First-principles data

Formula; Space group; Functional; Formation energy [eV per atom]
Rb3CdPu2O9; Cm; r²SCAN; -2.24
Rh5Pt4Ga4; I4/m; r²SCAN; -0.47
Y2CoF8; C2/m; r2SCAN+U; -3.87
YMgNi2Ge2; P-3m1; r²SCAN; -0.61
LaSc2Pd2; I4/mmm; r²SCAN; -0.66
fcc TbH3; -; r²SCAN; -0.65
Na6AgBr8; Fm-3m; r2SCAN+rVV10; -1.48
K6InBi3; P-1; r2SCAN+rVV10; -0.51
Cs2ZnGeCl6; Fm-3m; r2SCAN+rVV10; -1.70
V3ZnC2; P63/mmc; r²SCAN; -0.50
Cs4TlAg3F12; Im-3m; r²SCAN; -2.20
Ba2CeUS6; P21/c; r2SCAN+rVV10; -2.20
Ba2Pd2Al3; C2/m; r²SCAN; -0.62
Tl3Mn2CrSe6; C2/m; r²SCAN; -0.68
La8P3NTe4; R-3m; r2SCAN+rVV10; -1.81
K4Ce3ThSe8; R-3m; r2SCAN+rVV10; -1.96
Ti3Bi; Cmcm; r²SCAN; -0.15
KMn2InCl8; C2/m; r2SCAN+U+rVV10; -1.59
Hf3CoCu2Al3; P-62m; r²SCAN; -0.48
Pd2AuIn4; R-3m; r²SCAN; -0.42
Cs2ZnOs(CN)6; Fm-3m; r²SCAN; -0.26
Bi2PaMoO8; Cmmm; r²SCAN; -2.20
C15 UOs2; -; r²SCAN; -0.14
BiMgInCl6; P-31c; r2SCAN+rVV10; -1.49
Rb2CdPuO6; Fm-3m; r²SCAN; -1.91
CsUNbO6; P21/c; r²SCAN; -3.03
C21H13NOS2; P-1; r2SCAN+rVV10; 0.04
Mg3Ag3In2; Pmmn; r²SCAN; -0.14
YMn3Al9; C2/m; r²SCAN; -0.33
Ti2Pd2In; P4/mbm; r²SCAN; -0.54
Cs2CoVSe4; Fddd; r2SCAN+rVV10; -1.09
Ba6BiSe2At3; C2/m; r2SCAN+rVV10; -1.77